CaSnF6 in #225 was studied in r²SCAN+rVV10+SOC, where its E_form equals -3.33 eV per atom. KLiRbIrH6 in #216 was studied in DFT-HSE06, where its E_form equals -0.32 eV per atom.